Computed values

We ran r²SCAN+rVV10 on H2 adsorbed on surface-methylated a-SiO$_2$ mimicking SiOCH (per nm²: 2.8 Si-CH$_3$, 1.4 OH) with O-MoO$_2$Br* grafted by reaction of MoO$_2$Br$_2$ at O-H* (byproduct HBr) (1.45 nm² cell) (remark: one patch of a glass that a learned potential made; the slab may have a lower form) and found that its change in the cell's dipole moment on adsorption (positive if its positive end points outward) is -0.13 e Å, its zero-point correction to the adsorption energy is 0.05 eV and its harmonic entropy of adsorption (250 °C, 1 bar) is -63 J/(mol K).